First-principles data

* ZrCoBi (F-43m): HSE06 hybrid DFT computed bandgap energy 1.33 eV